Simulation summary

When HfO2 (polar orthorhombic Pca2₁) doped with Al on 6.25% of the cation sublattice and charge-balanced by vacancies on 1.56% of O sites (stress-free, one quasi-random Hf30Al2O63 cell, single domain, axis 1 the long one and 3 along the polarization as counted from fluorite) is calculated with HSE06 (remark: not checked against measurements), the elastic stiffness C11 is 313 GPa, the elastic stiffness C22 is 402 GPa, the elastic stiffness C33 is 410 GPa, the elastic stiffness C23 is 132 GPa, the elastic stiffness C13 is 88 GPa and the elastic stiffness C12 is 120 GPa. When wurtzite Al0.67Sc0.33N with Zn on 18.8% of the cation sites and compensating vacancies on 6.25% of the N sites (stress-free, one quasi-random Al23Sc16Zn9N45 cell, single domain) is calculated with LDA (remark: not checked against measurements), the elastic stiffness C11 is 249 GPa, the elastic stiffness C12 is 143 GPa, the elastic stiffness C13 is 119 GPa, the elastic stiffness C33 is 148 GPa and the elastic stiffness C44 is 82 GPa. We ran r²SCAN on wurtzite AlN:Mg,Hf (12.5 cation% Mg, 12.5 cation% Hf, substituted only in every second basal plane) (stress-free, Al36Mg6Hf6N48 cell, single domain) (remark: not checked against measurements) and found that its elastic stiffness C11 is 330 GPa, its elastic stiffness C12 is 131 GPa, its elastic stiffness C13 is 115 GPa, its elastic stiffness C33 is 289 GPa and its elastic stiffness C44 is 99 GPa. When HfO2 (polar orthorhombic Pca2₁) doped with Ca on 3.12% of the cation sublattice and charge-balanced by vacancies on 1.56% of O sites ((111) film at 0% biaxial strain, one quasi-random Hf31CaO63 cell, single domain, axis 1 the long one and 3 along the polarization as counted from fluorite) is calculated with r²SCAN (remark: not checked against measurements), the elastic stiffness C11 is 372 GPa, the elastic stiffness C22 is 399 GPa, the elastic stiffness C33 is 398 GPa, the elastic stiffness C23 is 130 GPa, the elastic stiffness C13 is 111 GPa and the elastic stiffness C12 is 143 GPa. When Y,Sc-codoped polar orthorhombic (Pca2_1) Hf0.5Zr0.5O2 with Y on 3.12% and Sc on 3.12% of the cation sites and compensating vacancies on 1.56% of the O sites (stress-free, one quasi-random Hf15Zr15YScO63 cell, single domain, axis 1 the long one and 3 along the polarization as counted from fluorite) is calculated with LDA (remark: not checked against measurements), the elastic stiffness C11 is 397 GPa, the elastic stiffness C22 is 394 GPa, the elastic stiffness C33 is 385 GPa, the elastic stiffness C23 is 137 GPa, the elastic stiffness C13 is 133 GPa and the elastic stiffness C12 is 166 GPa. We ran GGA-PBEsol on wz-AlN:Mg,Hf with 16.7% Mg and 16.7% Hf as percentages of all cation sites ((0001) film at +3% biaxial strain, one quasi-random Al32Mg8Hf8N48 cell, single domain) (remark: not checked against measurements) and found that its elastic stiffness C11 is 268 GPa, its elastic stiffness C12 is 120 GPa, its elastic stiffness C13 is 122 GPa, its elastic stiffness C33 is 129 GPa and its elastic stiffness C44 is 112 GPa. When Hf0.5Zr0.5O2:Ti (Pca2₁, Ti on 12.5% of cation sites) ((111) film at 0% biaxial strain, one quasi-random Hf14Zr14Ti4O64 cell, single domain, axis 1 the long one and 3 along the polarization as counted from fluorite) is calculated with LDA (remark: not checked against measurements), the elastic stiffness C11 is 377 GPa, the elastic stiffness C22 is 396 GPa, the elastic stiffness C33 is 378 GPa, the elastic stiffness C23 is 128 GPa, the elastic stiffness C13 is 109 GPa and the elastic stiffness C12 is 149 GPa. We ran GGA-PBEsol on wz-GaN:Mg,Zr with 25% Mg and 25% Zr as percentages of all cation sites (stress-free, one quasi-random Ga24Mg12Zr12N48 cell, single domain) (remark: not checked against measurements) and found that its elastic stiffness C11 is 239 GPa, its elastic stiffness C12 is 124 GPa, its elastic stiffness C13 is 111 GPa, its elastic stiffness C33 is 157 GPa and its elastic stiffness C44 is 69 GPa. When Hf0.5Zr0.5O2 (polar orthorhombic Pca2₁) doped with Sr on 3.12% of the cation sublattice and charge-balanced by vacancies on 1.56% of O sites ((111) film at +2% biaxial strain, one quasi-random Zr16Hf15SrO63 cell, single domain, axis 1 the long one and 3 along the polarization as counted from fluorite) is calculated with r²SCAN (remark: not checked against measurements), the elastic stiffness C11 is 262 GPa, the elastic stiffness C22 is 359 GPa, the elastic stiffness C33 is 361 GPa, the elastic stiffness C23 is 109 GPa, the elastic stiffness C13 is 69 GPa and the elastic stiffness C12 is 95 GPa. When wurtzite GaN doped with 33.3% La on the cation sites ((0001) film at -2% biaxial strain, one quasi-random Ga32La16N48 cell, single domain) is calculated with LDA (remark: not checked against measurements), the elastic stiffness C11 is 199 GPa, the elastic stiffness C12 is 115 GPa, the elastic stiffness C13 is 103 GPa, the elastic stiffness C33 is 238 GPa and the elastic stiffness C44 is 36 GPa. We ran HSE06 on polar orthorhombic ZrO2 (space group Pca2_1) with 12.5% of the cations replaced by In and 12.5% by Nb (stress-free, one quasi-random Zr24In4Nb4O64 cell, single domain, axis 1 the long one and 3 along the polarization as counted from fluorite) (remark: not checked against measurements) and found that its elastic stiffness C11 is 221 GPa, its elastic stiffness C22 is 364 GPa, its elastic stiffness C33 is 361 GPa, its elastic stiffness C23 is 115 GPa, its elastic stiffness C13 is 49 GPa and its elastic stiffness C12 is 82 GPa. When ZrO2 (polar orthorhombic Pca2₁) doped with La on 6.25% of the cation sublattice and charge-balanced by vacancies on 1.56% of O sites ((111) film at +2% biaxial strain, one quasi-random Zr30La2O63 cell, single domain, axis 1 the long one and 3 along the polarization as counted from fluorite) is calculated with r²SCAN (remark: not checked against measurements), the elastic stiffness C11 is 222 GPa, the elastic stiffness C22 is 326 GPa, the elastic stiffness C33 is 337 GPa, the elastic stiffness C23 is 101 GPa, the elastic stiffness C13 is 57 GPa and the elastic stiffness C12 is 71 GPa. When the polar o-phase of ZrO2 (Pca2₁) ((111) film at +2% biaxial strain, single domain, axis 1 the long one and 3 along the polarization as counted from fluorite) is calculated with GGA-PBEsol (remark: not checked against measurements), the elastic stiffness C11 is 297 GPa, the elastic stiffness C22 is 359 GPa, the elastic stiffness C33 is 357 GPa, the elastic stiffness C23 is 113 GPa, the elastic stiffness C13 is 83 GPa and the elastic stiffness C12 is 108 GPa. When polar orthorhombic (Pca21) Hf0.5Zr0.5O2 with Co on 9.38% of the cation sites and compensating vacancies on 4.69% of the O sites (stress-free, one quasi-random Zr15Hf14Co3O61 cell, single domain, axis 1 the long one and 3 along the polarization as counted from fluorite) is calculated with r²SCAN (remark: not checked against measurements), the elastic stiffness C11 is 314 GPa, the elastic stiffness C22 is 365 GPa, the elastic stiffness C33 is 365 GPa, the elastic stiffness C23 is 125 GPa, the elastic stiffness C13 is 106 GPa and the elastic stiffness C12 is 131 GPa. We ran r²SCAN on the polar Pca2₁ phase of HfO2 with 3.12 cat.% Nb and N on 1.56% of anion sites (stress-free, one quasi-random Hf31NbO63N cell, single domain, axis 1 the long one and 3 along the polarization as counted from fluorite) (remark: not checked against measurements) and found that its elastic stiffness C11 is 381 GPa, its elastic stiffness C22 is 416 GPa, its elastic stiffness C33 is 412 GPa, its elastic stiffness C23 is 134 GPa, its elastic stiffness C13 is 109 GPa and its elastic stiffness C12 is 142 GPa. We ran r2SCAN+rVV10 on polar orthorhombic (Pca21) ZrO2 with Ba on 3.12% of the cation sites and compensating vacancies on 1.56% of the O sites ((111) film at +3% biaxial strain, one quasi-random Zr31BaO63 cell, single domain, axis 1 the long one and 3 along the polarization as counted from fluorite) (remark: not checked against measurements) and found that its elastic stiffness C11 is 218 GPa, its elastic stiffness C22 is 323 GPa, its elastic stiffness C33 is 332 GPa, its elastic stiffness C23 is 93 GPa, its elastic stiffness C13 is 48 GPa and its elastic stiffness C12 is 68 GPa. We ran r2SCAN+rVV10 on wurtzite Al0.75Sc0.25N doped with 12.5% Lu on the cation sites (stress-free, one quasi-random Al30Sc12Lu6N48 cell, single domain) (remark: not checked against measurements) and found that its elastic stiffness C11 is 291 GPa, its elastic stiffness C12 is 151 GPa, its elastic stiffness C13 is 132 GPa, its elastic stiffness C33 is 200 GPa and its elastic stiffness C44 is 101 GPa. When wurtzite GaN doped with 8.33% La on the cation sites ((0001) film at 0% biaxial strain, one quasi-random Ga44La4N48 cell, single domain) is calculated with LDA (remark: not checked against measurements), the elastic stiffness C11 is 306 GPa, the elastic stiffness C12 is 134 GPa, the elastic stiffness C13 is 108 GPa, the elastic stiffness C33 is 339 GPa and the elastic stiffness C44 is 79 GPa. We ran LDA on polar orthorhombic (Pca21) Hf0.5Zr0.5O2 with Y on 6.25% of the cation sites and compensating vacancies on 1.56% of the O sites ((001) film at -1% biaxial strain, one quasi-random Hf15Zr15Y2O63 cell, single domain, axis 1 the long one and 3 along the polarization as counted from fluorite) (remark: not checked against measurements) and found that its elastic stiffness C11 is 422 GPa, its elastic stiffness C22 is 396 GPa, its elastic stiffness C33 is 399 GPa, its elastic stiffness C23 is 144 GPa, its elastic stiffness C13 is 145 GPa and its elastic stiffness C12 is 189 GPa. When ZrO2:Ti (Pca2₁, Ti on 6.25% of cation sites) ((111) film at +1% biaxial strain, one quasi-random Zr30Ti2O64 cell, single domain, axis 1 the long one and 3 along the polarization as counted from fluorite) is calculated with r²SCAN (remark: not checked against measurements), the elastic stiffness C11 is 257 GPa, the elastic stiffness C22 is 362 GPa, the elastic stiffness C33 is 366 GPa, the elastic stiffness C23 is 114 GPa, the elastic stiffness C13 is 65 GPa and the elastic stiffness C12 is 89 GPa. We ran HSE06 on polar orthorhombic Hf0.5Zr0.5O2 (space group Pca2_1) with 3.12% of the cations replaced by Sc and 3.12% by P (stress-free, one quasi-random Hf15Zr15ScPO64 cell, single domain, axis 1 the long one and 3 along the polarization as counted from fluorite) (remark: not checked against measurements) and found that its elastic stiffness C11 is 319 GPa, its elastic stiffness C22 is 375 GPa, its elastic stiffness C33 is 374 GPa, its elastic stiffness C23 is 130 GPa, its elastic stiffness C13 is 97 GPa and its elastic stiffness C12 is 122 GPa. When hexagonal wurtzite Al0.75Sc0.25N with a cation-site Hf fraction of 4.17% and an anion-site C fraction of 4.17% (stress-free, one quasi-random Al34Sc12Hf2C2N46 cell, single domain) is calculated with r²SCAN (remark: not checked against measurements), the elastic stiffness C11 is 322 GPa, the elastic stiffness C12 is 150 GPa, the elastic stiffness C13 is 127 GPa, the elastic stiffness C33 is 229 GPa and the elastic stiffness C44 is 107 GPa. When wurtzite AlN with In on 8.33% of the cation sites and Y on 8.33% of the cation sites (stress-free, one quasi-random Al40In4Y4N48 cell, single domain) is calculated with HSE06 (remark: not checked against measurements), the elastic stiffness C11 is 341 GPa, the elastic stiffness C12 is 138 GPa, the elastic stiffness C13 is 113 GPa, the elastic stiffness C33 is 324 GPa and the elastic stiffness C44 is 100 GPa. When wurtzite Al0.75Sc0.25N with La on 8.33% of the cation sites (stress-free, one quasi-random Al32Sc12La4N48 cell, single domain) is calculated with HSE06 (remark: not checked against measurements), the elastic stiffness C11 is 273 GPa, the elastic stiffness C12 is 139 GPa, the elastic stiffness C13 is 118 GPa, the elastic stiffness C33 is 230 GPa and the elastic stiffness C44 is 85 GPa. When hexagonal wurtzite Al0.67Sc0.33N with a cation-site Si fraction of 2.08% and an anion-site C fraction of 2.08% (stress-free, one quasi-random Al31Sc16SiCN47 cell, single domain) is calculated with LDA (remark: not checked against measurements), the elastic stiffness C11 is 312 GPa, the elastic stiffness C12 is 161 GPa, the elastic stiffness C13 is 141 GPa, the elastic stiffness C33 is 189 GPa and the elastic stiffness C44 is 103 GPa. When ZrO2 (polar orthorhombic Pca2₁) doped with Sr on 3.12% of the cation sublattice and charge-balanced by vacancies on 1.56% of O sites ((001) film at +1% biaxial strain, one quasi-random Zr31SrO63 cell, single domain, axis 1 the long one and 3 along the polarization as counted from fluorite) is calculated with LDA (remark: not checked against measurements), the elastic stiffness C11 is 347 GPa, the elastic stiffness C22 is 362 GPa, the elastic stiffness C33 is 342 GPa, the elastic stiffness C23 is 117 GPa, the elastic stiffness C13 is 113 GPa and the elastic stiffness C12 is 133 GPa. We ran LDA on wurtzite ZnO doped with 8.33% Ca on the cation sites ((0001) film at 0% biaxial strain, one quasi-random Zn44Ca4O48 cell, single domain) (remark: not checked against measurements) and found that its elastic stiffness C11 is 208 GPa, its elastic stiffness C12 is 134 GPa, its elastic stiffness C13 is 121 GPa, its elastic stiffness C33 is 200 GPa and its elastic stiffness C44 is 36 GPa. When polar orthorhombic (Pca21) Hf0.5Zr0.5O2 with Al on 6.25% of the cation sites and Ta on 6.25% of the cation sites (stress-free, one quasi-random Hf14Zr14Al2Ta2O64 cell, single domain, axis 1 the long one and 3 along the polarization as counted from fluorite) is calculated with LDA (remark: not checked against measurements), the elastic stiffness C11 is 379 GPa, the elastic stiffness C22 is 397 GPa, the elastic stiffness C33 is 390 GPa, the elastic stiffness C23 is 135 GPa, the elastic stiffness C13 is 117 GPa and the elastic stiffness C12 is 150 GPa. We ran GGA-PBEsol on polar orthorhombic (Pca21) Hf0.5Zr0.5O2 with Ge on 6.25% of the cation sites ((001) film at -2% biaxial strain, one quasi-random Hf15Zr15Ge2O64 cell, single domain, axis 1 the long one and 3 along the polarization as counted from fluorite) (remark: not checked against measurements) and found that its elastic stiffness C11 is 402 GPa, its elastic stiffness C22 is 385 GPa, its elastic stiffness C33 is 405 GPa, its elastic stiffness C23 is 146 GPa, its elastic stiffness C13 is 125 GPa and its elastic stiffness C12 is 176 GPa. We ran r2SCAN+rVV10 on wurtzite AlN with Zn on 16.7% of the cation sites and Hf on 16.7% of the cation sites ((0001) film at -2% biaxial strain, one quasi-random Al32Zn8Hf8N48 cell, single domain) (remark: not checked against measurements) and found that its elastic stiffness C11 is 341 GPa, its elastic stiffness C12 is 161 GPa, its elastic stiffness C13 is 128 GPa, its elastic stiffness C33 is 313 GPa and its elastic stiffness C44 is 84 GPa. We ran GGA-PBEsol on wurtzite GaN doped with 8.33% La on the cation sites (stress-free, one quasi-random Ga44La4N48 cell, single domain) (remark: not checked against measurements) and found that its elastic stiffness C11 is 288 GPa, its elastic stiffness C12 is 124 GPa, its elastic stiffness C13 is 100 GPa, its elastic stiffness C33 is 316 GPa and its elastic stiffness C44 is 75 GPa. When HfO2 (polar orthorhombic Pca2₁) doped with Al on 12.5% of the cation sublattice and charge-balanced by vacancies on 3.12% of O sites (stress-free, one quasi-random Hf28Al4O62 cell, single domain, axis 1 the long one and 3 along the polarization as counted from fluorite) is calculated with r2SCAN+rVV10 (remark: not checked against measurements; a more distorted form of the stress-free polar phase is lower), the elastic stiffness C11 is 266 GPa, the elastic stiffness C22 is 369 GPa, the elastic stiffness C33 is 348 GPa, the elastic stiffness C23 is 117 GPa, the elastic stiffness C13 is 61 GPa and the elastic stiffness C12 is 107 GPa.